r2SCAN+U run on Rb2KNpCl6 in P2_1/c finished: absolute difference between majority- and minority-spin VBM energies = 2.45 eV, width of the fully spin-polarized energy window above the CBM = 0.78 eV
r2SCAN+rVV10 run on Rb2YPuSe4 in P2/m finished: absolute difference between majority- and minority-spin VBM energies = 1.22 eV, width of the fully spin-polarized energy window above the CBM = 0.79 eV
r²SCAN run on Rb2Mg3CdF12 in R-3m finished: absolute difference between majority- and minority-spin VBM energies = 0.21 eV, width of the fully spin-polarized energy window above the CBM = 6.51 eV
r2SCAN+U run on LuYCr2O8 in F222 finished: absolute difference between majority- and minority-spin VBM energies = 2.09 eV, width of the fully spin-polarized energy window above the CBM = 0.66 eV
r2SCAN+U run on SrNi2O4 in P2_1/m finished: absolute difference between majority- and minority-spin VBM energies = 0.96 eV, width of the fully spin-polarized energy window above the CBM = 1.36 eV
r2SCAN+U+rVV10 run on NaLi2TiBr6 in P1 finished: absolute difference between majority- and minority-spin VBM energies = 1.00 eV, width of the fully spin-polarized energy window above the CBM = 0.68 eV
r2SCAN+U run on Ce2BrCl5 in Pm finished: absolute difference between majority- and minority-spin VBM energies = 1.14 eV, width of the fully spin-polarized energy window above the CBM = 0.89 eV
r2SCAN+U+rVV10 run on TlWH2Cl8 in P-1 finished: absolute difference between majority- and minority-spin VBM energies = 0.97 eV, width of the fully spin-polarized energy window above the CBM = 0.56 eV
r2SCAN+U run on Fe2ScSnO6 in P1 finished: absolute difference between majority- and minority-spin VBM energies = 1.03 eV, width of the fully spin-polarized energy window above the CBM = 1.22 eV
r2SCAN+U run on Fe3P6O20 in C222_1 finished: absolute difference between majority- and minority-spin VBM energies = 0.05 eV, width of the fully spin-polarized energy window above the CBM = 2.45 eV
r2SCAN+U run on NiV5(PO4)6 in P1 finished: absolute difference between majority- and minority-spin VBM energies = 0.99 eV, width of the fully spin-polarized energy window above the CBM = 0.23 eV
r2SCAN+U run on V5W3O20 in P1 finished: absolute difference between majority- and minority-spin VBM energies = 1.20 eV, width of the fully spin-polarized energy window above the CBM = 0.05 eV